First-principles data

Q: What does DFT (r2SCAN) give for the neutral Zr self-interstitial (Zr(i)) in C49 zirconium disilicide (supercell size: 30 atoms)?
A: The largest shift of a host atom is 2.054 Å.

Q: What does PBEsol0 give for a 2D form of GeSSe in P3m1, no. 156 (number of layers: 2) (remark: doubtful: the step to a band edge, which was taken from another method's bands, may not hold here)?
A: The theoretical smallest direct gap is 1.766 eV.